Simulation summary

KEuCu2Te4 (space group P4mm), 151Eu Mössbauer spectrum; r2SCAN+rVV10; isomer shift against EuF3 (Eu): -11.1 mm/s; quadrupole coupling (Eu): 0.80 mm/s; field gradient Vzz (Eu): 0.64 ×10²¹ V/m²; field gradient's asymmetry (Eu): 0.00
EuRh(PO$_4$)$_2$ (space group C2/m), europium-151 Mössbauer spectra; r2SCAN; isomer shift against EuF3 (Eu): -4.2 mm/s
LiTl$_2$EuCl$_6$ (space group P2$_1$/c), europium-151 Mössbauer spectra; r2SCAN+rVV10; isomer shift against EuF3 (Eu): -0.1 mm/s
Eu(TeO$_3$)Cl (space group Pnma), europium-151 Mössbauer spectra; r2SCAN; isomer shift against EuF3 (Eu): 1.4 mm/s
Rb2CaEuP2 (space group P-4m2), 151Eu Mössbauer spectrum; r2SCAN+rVV10; isomer shift against EuF3 (Eu): -8.2 mm/s; quadrupole coupling (Eu): 12.55 mm/s; field gradient Vzz (Eu): 9.98 ×10²¹ V/m²; field gradient's asymmetry (Eu): 0.00
EuV$_2$PoO$_8$ (space group I$\bar{4}$m2), europium-151 Mössbauer spectra; r2SCAN; isomer shift against EuF3 (Eu): -6.7 mm/s
RbEuO$_2$ (space group R$\bar{3}$m), europium-151 Mössbauer spectra; r2SCAN; isomer shift against EuF3 (Eu): 1.3 mm/s
LiEuB3S6 (space group Cc), 151Eu Mössbauer spectrum; r2SCAN; isomer shift against EuF3 (Eu): -13.1 mm/s; quadrupole coupling (Eu): -7.09 mm/s; field gradient Vzz (Eu): -5.64 ×10²¹ V/m²; field gradient's asymmetry (Eu): 0.87
CeEuPt2Ge4 (space group Amm2), 151Eu Mössbauer spectrum; r2SCAN; isomer shift against EuF3 (Eu): -9.8 mm/s; quadrupole coupling (Eu): 5.89 mm/s; field gradient Vzz (Eu): 4.68 ×10²¹ V/m²; field gradient's asymmetry (Eu): 0.37
CaEuPb$_2$ (space group P4/mmm), europium-151 Mössbauer spectra; r2SCAN; isomer shift against EuF3 (Eu): -9.3 mm/s; quadrupole coupling (Eu): -8.27 mm/s; field gradient Vzz (Eu): -6.58 ×10²¹ V/m²; field gradient's asymmetry (Eu): 0.00
NaEuTi$_2$O$_6$ (space group Pmn2$_1$), europium-151 Mössbauer spectra; r2SCAN; isomer shift against EuF3 (Eu): 0.5 mm/s
EuMgH$_4$ (space group Cmc2$_1$), europium-151 Mössbauer spectra; r2SCAN; isomer shift against EuF3 (Eu): -11.8 mm/s; quadrupole coupling (Eu): 15.77 mm/s; field gradient Vzz (Eu): 12.5 ×10²¹ V/m²; field gradient's asymmetry (Eu): 0.32
EuBe$_3$O$_4$ (space group P$\bar{6}$2c), europium-151 Mössbauer spectra; r2SCAN; isomer shift against EuF3 (Eu): -13.0 mm/s; quadrupole coupling (Eu): -11.88 mm/s; field gradient Vzz (Eu): -9.45 ×10²¹ V/m²; field gradient's asymmetry (Eu): 0.00
EuAu$_2$(SO$_4$)$_4$ (space group C2/m), europium-151 Mössbauer spectra; r2SCAN; isomer shift against EuF3 (Eu): -6.6 mm/s
KEu$_4$F$_{10}$ (space group I4/m), europium-151 Mössbauer spectra; r2SCAN; isomer shift against EuF3 (Eu): -11.3 mm/s; quadrupole coupling (Eu): 4.70 mm/s; field gradient Vzz (Eu): 3.74 ×10²¹ V/m²; field gradient's asymmetry (Eu): 0.76
EuNiGe (space group P2$_1$/c), europium-151 Mössbauer spectra; r2SCAN; isomer shift against EuF3 (Eu): -7.6 mm/s; quadrupole coupling (Eu): -4.20 mm/s; field gradient Vzz (Eu): -3.34 ×10²¹ V/m²; field gradient's asymmetry (Eu): 0.16
EuNpN$_3$ (space group Imma), europium-151 Mössbauer spectra; r2SCAN; isomer shift against EuF3 (Eu): -4.5 mm/s
BaEuMgSb$_2$ (space group Cmc2$_1$), europium-151 Mössbauer spectra; r2SCAN+rVV10; isomer shift against EuF3 (Eu): -10.1 mm/s; quadrupole coupling (Eu): 8.32 mm/s; field gradient Vzz (Eu): 6.62 ×10²¹ V/m²; field gradient's asymmetry (Eu): 0.13
CaEuCu$_2$Sb$_2$ (space group P$\bar{3}$m1), europium-151 Mössbauer spectra; r2SCAN; isomer shift against EuF3 (Eu): -11.0 mm/s; quadrupole coupling (Eu): -1.14 mm/s; field gradient Vzz (Eu): -0.91 ×10²¹ V/m²; field gradient's asymmetry (Eu): 0.00
EuNpO$_3$ (space group Pnma), europium-151 Mössbauer spectra; r2SCAN; isomer shift against EuF3 (Eu): -10.6 mm/s; quadrupole coupling (Eu): -18.12 mm/s; field gradient Vzz (Eu): -14.4 ×10²¹ V/m²; field gradient's asymmetry (Eu): 0.69
EuTa6O16 (space group Amm2), 151Eu Mössbauer spectrum; r2SCAN; isomer shift against EuF3 (Eu): -12.0 mm/s; quadrupole coupling (Eu): 20.10 mm/s; field gradient Vzz (Eu): 16.0 ×10²¹ V/m²; field gradient's asymmetry (Eu): 0.27
EuSb2F12 (space group C2), Mössbauer signal from 151Eu nuclei; r2SCAN+rVV10; isomer shift against EuF3 (Eu): -13.7 mm/s; quadrupole coupling (Eu): -4.02 mm/s; field gradient Vzz (Eu): -3.20 ×10²¹ V/m²; field gradient's asymmetry (Eu): 0.36
Ca2EuRuO6 (space group Pc), 151Eu Mössbauer spectrum; r2SCAN; isomer shift against EuF3 (Eu): 0.0 mm/s
EuNp(PO$_4$)$_2$ (space group P$\bar{1}$), europium-151 Mössbauer spectra; r2SCAN; isomer shift against EuF3 (Eu): -5.8 mm/s
zircon-type EuVO$_4$, europium-151 Mössbauer spectra; r2SCAN; isomer shift against EuF3 (Eu): 1.6 mm/s
EuZn$_2$Ge$_2$ (space group P4/nmm), europium-151 Mössbauer spectra; r2SCAN; isomer shift against EuF3 (Eu): -11.0 mm/s; quadrupole coupling (Eu): 4.69 mm/s; field gradient Vzz (Eu): 3.73 ×10²¹ V/m²; field gradient's asymmetry (Eu): 0.00
EuYF$_5$ (space group C2/c), europium-151 Mössbauer spectra; r2SCAN; isomer shift against EuF3 (Eu): -15.6 mm/s; quadrupole coupling (Eu): 11.00 mm/s; field gradient Vzz (Eu): 8.75 ×10²¹ V/m²; field gradient's asymmetry (Eu): 0.38
Na2Eu(CO3)F3 (space group Pbca), 151Eu Mössbauer spectrum; r2SCAN; isomer shift against EuF3 (Eu): 0.7 mm/s
EuBi$_3$V$_4$O$_{16}$ (space group P$\bar{4}$m2), europium-151 Mössbauer spectra; r2SCAN; isomer shift against EuF3 (Eu): 1.2 mm/s
Cs3EuSb2O6 (space group P-3m1), Mössbauer signal from 151Eu nuclei; r2SCAN; isomer shift against EuF3 (Eu): 0.0 mm/s
K2EuP2S7 (space group C2), Mössbauer signal from 151Eu nuclei; r2SCAN+rVV10; isomer shift against EuF3 (Eu): -4.9 mm/s
Eu$_2$CoAl$_4$Ge$_2$ (space group I4/mmm), europium-151 Mössbauer spectra; r2SCAN; isomer shift against EuF3 (Eu): -7.6 mm/s; quadrupole coupling (Eu): 6.12 mm/s; field gradient Vzz (Eu): 4.87 ×10²¹ V/m²; field gradient's asymmetry (Eu): 0.00